When Sr₇In₃O₂ (Cmmm) is calculated with r2SCAN, the ΔH_f is -1.32 eV/atom.

When NaCaAs (F-43m) is calculated with LDA, the ΔH_f is -0.90 eV/atom.

We ran MACE-MPA-0 (machine-learned potential) on Zr3CdC (Cmcm) and found that its ΔH_f is -0.48 eV/atom.

When BeZnO₂ (I4̄2d) is calculated with HSE06, the ΔH_f is -2.18 eV/atom.

When Hf2PdN (Cmcm) is calculated with MS1 (remark: doubtful: it includes the strain energy of another functional's geometry), the ΔH_f is -1.23 eV/atom.

We ran TM on Ga₂InP₂As (Pmm2) (remark: doubtful: it includes the strain energy of another functional's geometry) and found that its ΔH_f is -0.26 eV/atom.

We ran BEEF-vdW on carbon dioxide (Fm3̄m) and found that its ΔH_f is 2.31 eV/atom.

When Ti₈Ir₃Ag (P4/mmm) is calculated with r2SCAN, the ΔH_f is -0.60 eV/atom.

When NbMo2Ni (R-3m) is calculated with r2SCAN-L (remark: doubtful: it includes the strain energy of another functional's geometry), the ΔH_f is 0.30 eV/atom.

We ran r2SCAN-L on MgSn₂Sb₂ (Cmc2₁) (remark: doubtful: it includes the strain energy of another functional's geometry) and found that its ΔH_f is 0.00 eV/atom.

When Be₄OsGe (F4̄3m) is calculated with optPBE-vdW, the ΔH_f is -0.13 eV/atom.

When HfV₃Co₄Si₄ (Pm) is calculated with PBEsol, the ΔH_f is -0.71 eV/atom.

When NiWAs₂ (P6₃/mmc) is calculated with RPA@r2SCAN, the ΔH_f is -0.15 eV/atom.

When Nb₂WS₄Te₂ (P3m1) is calculated with rev-vdW-DF2, the ΔH_f is -0.81 eV/atom.

We ran MS-PBEl on LiFe₃C (Pm3̄m) and found that its ΔH_f is 0.21 eV/atom.

We ran RPA@PBEsol on PdNi₃ (C2/m) (ferromagnetically ordered) (remark: doubtful: it includes the strain energy of another functional's geometry) and found that its ΔH_f is 0.01 eV/atom.

We ran optB88-vdW on MgCdHg₂Se₄ (P3m1) (remark: doubtful: it includes the strain energy of another functional's geometry) and found that its ΔH_f is -0.64 eV/atom.

When Be2AlGaSi2N6 (P1) is calculated with MACE-MPA-0 (machine-learned potential), the ΔH_f is -1.16 eV/atom.

We ran AM05 on CaPdGa (P2₁/c) (remark: doubtful: it includes the strain energy of another functional's geometry) and found that its ΔH_f is -0.73 eV/atom.

When SnPtS₄ (P4̄m2) is calculated with r2SCAN, the ΔH_f is -0.50 eV/atom.

We ran PBEsol on Ta₃Cd₂ (I4/mmm) and found that its ΔH_f is 0.17 eV/atom.

When Hf4N5 (C2/m) is calculated with N12 (remark: doubtful: it includes the strain energy of another functional's geometry), the ΔH_f is -1.58 eV/atom.

When Rb₂BaIrO₄ (P4̄m2) is calculated with HSE06, the ΔH_f is -1.54 eV/atom.

We ran PBEsol on NiAgRu₆ (P2/m) and found that its ΔH_f is 0.23 eV/atom.

We ran OFR2 on Au₅Sn (C2/m) (remark: doubtful: it includes the strain energy of another functional's geometry) and found that its ΔH_f is -0.01 eV/atom. In experiments on Au5Sn (ζ′, hcp, R32), the formation enthalpy is -34.8 kJ/mol.

We ran OFR2 on PdGeS₂Te (C2/m) (remark: doubtful: it includes the strain energy of another functional's geometry) and found that its ΔH_f is -0.33 eV/atom.

We ran PET-OMat-S (machine-learned potential) on Ta₂Ni₁₂AlGa (I4/mmm) and found that its ΔH_f is -0.39 eV/atom.

When Cu₄PtNi (Pm) is calculated with r2SCAN, the ΔH_f is -0.05 eV/atom.

We ran MS0 on In₃GaAl₂Sb₅P (Cm) and found that its ΔH_f is -0.20 eV/atom.

When As₄Te₃S₃ (Cm) is calculated with LDA (remark: doubtful: it includes the strain energy of another functional's geometry), the ΔH_f is -0.11 eV/atom.

When Rb₂NbBr₄I₂ (I4/mmm) is calculated with PET-OMat-S (machine-learned potential), the ΔH_f is -1.32 eV/atom.

We ran HSE06 on Pd₂Zn₃ (P3̄m1) (remark: doubtful: it includes the strain energy of another functional's geometry) and found that its ΔH_f is -0.48 eV/atom.